Calculated properties

## a single Ru adatom on Ta(110) with Pb in a quarter of its top layer
transition-state theory on PBEsol with r2SCAN+rVV10's prefactor results
remark: not checked against measurements; probably depends on the cell's size; the added element's arrangement is assumed
surface-diffusion hop rate per path, lowest-barrier direction, 25 °C: 1.8e-16 s⁻¹
surface-diffusion hop rate per path, lowest-barrier direction, 100 °C: 8.1e-11 s⁻¹
surface-diffusion hop rate per path, lowest-barrier direction, 250 °C: 0.00023 s⁻¹
surface-diffusion hop rate per path, lowest-barrier direction, 400 °C: 0.86 s⁻¹

## single W adatom on the Cu_0.75Pd_0.25 top layer of Cu(111)
transition-state theory on r2SCAN+rVV10 results
remark: not checked against measurements; the added element's arrangement is assumed
surface-diffusion hop rate per path, lowest-barrier direction, 25 °C: 4.7e+09 s⁻¹
surface-diffusion hop rate per path, lowest-barrier direction, 100 °C: 1.4e+10 s⁻¹
surface-diffusion hop rate per path, lowest-barrier direction, 250 °C: 5.1e+10 s⁻¹